Task: estimate the r²SCAN+rVV10 result for YPS4 in C2/m.
Answer: theoretical energy gap 1.93 eV

Q: What does DFT (r2SCAN) give for Li7LaP2 in R-3m?
A: The theoretical density is 2.32 g/cm^3, the decomposition energy (negative if stable) is 36 meV/atom, the cohesive energy (E_coh) is 2.83 eV/atom and the total density of states (TDOS) at EF is 0.36 per eV per atom.